Q: What does rev-vdW-DF2//r²SCAN+rVV10 give for the reaction Ru(chd)(CO)3 → C9H7O3Ru* + H* (by C-H scission; Ru(chd)(CO)3 = tricarbonyl(1,3-cyclohexadiene)ruthenium) at a full inhibitor layer of butanal (bound by butanal → C4H7O* + ½ H2; 3.8 per nm²), less one molecule per cell, on bare Ru(0001) slab (cell footprint 1.57 nm²) (remark: not checked against measurements; the inhibitors move aside, over an unknown barrier)?
A: The E(adsorbed products) − E(separated reactants) is -1.20 eV.